DFT results

Task: estimate the DFT-HSE06 result for a lead atom occupying a bismuth lattice site in BiSnAu₂ (No. 187) (1-in-8 replacement).
Answer: substitution energy -0.05 eV

Task: estimate the DFT-PBEsol result for a neutral phosphorus vacancy in AgRhP₂O₈ (No. 12) (36 atoms per supercell).
Answer: mean outward shift of the defect site's first shell of neighbours -0.101 Å and largest shift of a host atom 0.931 Å

Task: estimate the TASK result for a free-standing 2D crystal of Tl₅ScS₄ (No. 12) (number of layers: 2).
Answer: calculated smallest direct gap 2.523 eV

Task: estimate the DFT-HSE06 result for a palladium atom occupying a ruthenium lattice site in Zn₂RuLa₄ (No. 12) (1-in-4 replacement).
Answer: density of states within about 0.4 eV of the Fermi level 0.718 states/eV per atom

Task: estimate the DFT-r2SCAN result for an iodine atom occupying a selenium lattice site in AgMgSe₂O₆ (No. 12) (1-in-6 replacement).
Answer: lattice constant a 8.304 Å, lattice constant b 5.512 Å, lattice constant c 6.572 Å, mean distance from the doped site to its 3 nearest neighbours 1.805 Å and change in volume per atom 2.414 %

Task: estimate the TM result for a (101̄1)-oriented PdRh surface (No. 164) (9.1 Å thick).
Answer: calculated band gap 0.00 eV

Task: estimate the HISS result for a neutral tantalum vacancy (4-fold site) in T2-Ta₅B₂Si (No. 140) (32 atoms per supercell).
Answer: density of states within about 0.4 eV of the Fermi level 0.210 states/eV per atom

Task: estimate the DFT-r2SCAN result for a (010)-oriented FeSc₂C₂ surface (No. 12) (9.2 Å thick).
Answer: work function 3.84 eV

Q: What does BEEF-vdW give for Sb substituting for Sn (3-fold site) in Sr3Zn2Sn4 (C2/m) (1 in 12) (remark: doubtful: it includes the strain energy of another functional's geometry)?
A: The substitution energy is -0.18 eV.

Q: What does DFT-r2SCAN give for a neutral P-on-As antisite in In4P3As (P3m1) (32-atom cell, from the pure elements)?
A: The formation energy is -0.01 eV.

Task: estimate the r2SCAN+rVV10 result for a (110)-oriented AgPd₄O₈ surface (No. 12) (15.6 Å thick).
Answer: work function 6.57 eV

Task: estimate the DFT-r2SCAN result for FrSnAs (P63mc).
Answer: formation energy -0.43 eV per atom

Q: What does DFT-PBEsol give for the (11-20) surface of K4CdBi2 (R-3m) (15.2 Å film)?
A: The surface energy is 0.24 J/m².

Task: estimate the DFT-r2SCAN result for Nb₅Se₂ (No. 139).
Answer: density of states within about 0.2 eV of the Fermi level 0.712 states/eV per atom

Task: estimate the DD-RSH-CAM result for a sulfur atom occupying a tellurium lattice site (site 5 of 6) in Zn₂CdMg₃Te₆ (No. 1) (1-in-24 replacement).
Answer: calculated widest gap near the Fermi level 2.776 eV and calculated gap between filled and empty levels 2.776 eV

Q: What does DFT-HSE06 give for the (110) surface of PtPd2Cu (Cmcm) (10.8 Å film) (remark: doubtful)?
A: The density of states within about 0.2 eV of the Fermi level is 0.757 states/eV per atom.

Q: What does DFT-r2SCAN give for ruthenium monoboride (No. 187)?
A: The density of states within about 0.4 eV of the Fermi level is 0.285 states/eV per atom.

Task: estimate the DFT-r2SCAN result for Ge substituting for Si in K2SiP2 (Ibam) (1 in 6).
Answer: lattice constant a 6.870 Å, lattice constant b 12.99 Å, lattice constant c 6.135 Å, mean distance from the doped site to its 4 nearest neighbours 2.345 Å and change in volume per atom 0.764 %

Task: estimate the WC result for a (010)-oriented scandium niobate surface (No. 15) (5.2 Å thick) (remark: doubtful: the cells may differ in a second way, such as a distortion that only some of them made, so their differences needn't come from the stated change).
Answer: ionization energy 6.39 eV

Task: estimate the r2SCAN+rVV10 result for the (110) surface of Pd4NiIn5 (P4/mmm) (4.5 Å film).
Answer: surface energy 1.17 J/m²

Task: estimate the DFT-HSE06 result for a lutetium atom occupying a lanthanum lattice site in Co₂La (No. 191) (1-in-8 replacement).
Answer: density of states within about 0.4 eV of the Fermi level 0.451 states/eV per atom, spin polarisation near the Fermi level -26.63 %, net spin moment of the cell 19.55 μB and largest spin moment on one atom 1.835 μB

Q: What does DFT-r2SCAN give for a cobalt atom occupying a calcium lattice site in ilmenite-type calcium stannate (1-in-8 replacement)?
A: The substitution energy is 5.16 eV.

Q: What does DFT-HSE06 give for a neutral aluminum vacancy in AlB₄N₅ (No. 44) (50 atoms per supercell)?
A: The calculated widest gap near the Fermi level is 3.186 eV, the calculated gap between filled and empty levels is 0.844 eV, the net spin moment of the cell is 1 μB and the largest spin moment on one atom is 0.298 μB.

Task: estimate the PET-MAD-S 1.6 (machine-learned potential) result for a (010)-oriented SnPtSc₂ surface (No. 11) (4.4 Å thick).
Answer: surface energy 1.28 J/m²

Task: estimate the r2SCAN+rVV10 result for a tin atom occupying an iron lattice site in full-Heusler AlFeCo₂ (1-in-8 replacement).
Answer: density of states within about 0.4 eV of the Fermi level 0.366 states/eV per atom, spin polarisation near the Fermi level 8.31 %, net spin moment of the cell 36.15 μB and largest spin moment on one atom 2.971 μB

Q: What does DFT-r2SCAN give for an aluminum atom occupying a magnesium lattice site (13-fold site) in CuPd₂Mg₅ (No. 55) (1-in-20 replacement)?
A: The lattice constant a is 5.599 Å, the lattice constant b is 10.86 Å, the lattice constant c is 4.407 Å, the mean distance from the doped site to its 13 nearest neighbours is 2.857 Å and the change in volume per atom is -0.791 %.

Q: What does DFT-r2SCAN give for a lead atom occupying a copper lattice site in stannite HgCu₂GeS₄ (No. 121) (1-in-8 replacement)?
A: The lattice constant a is 5.650 Å, the lattice constant c is 10.53 Å, the mean distance from the doped site to its 4 nearest neighbours is 2.774 Å and the change in volume per atom is 5.621 %.

Task: estimate the DFT-r2SCAN result for Rh₃Co₃Mo₂ (No. 6).
Answer: density of states within about 0.4 eV of the Fermi level 0.613 states/eV per atom, spin polarisation near the Fermi level 2.56 % and largest spin moment on one atom 1.348 μB

Q: What does DFT-HSE06 give for a slab cut parallel to the (100) plane of ZnRhSr (around 9 Å in thickness, indices relative to the ordered structure's axes) (remark: doubtful)?
A: The density of states within about 0.2 eV of the Fermi level is 0.234 states/eV per atom.

Task: estimate the DFT-r2SCAN result for Bi₄Y₃La₂Sb (No. 44).
Answer: volume 33.4 Å³ per atom

Q: What does r2SCAN+D3(BJ) give for ordered As₂S₁.₅Te₁.₅ (No. 8)?
A: The electron effective mass is 0.16 electron masses.

Task: estimate the DFT-r2SCAN result for a (010) film of IrNiO4 (about 12 Å thick ({110} on the underlying tetragonal axes), with C for the outermost O) (remark: doubtful: the cell isn't fully relaxed).
Answer: magnetic moment 0.31 μB per atom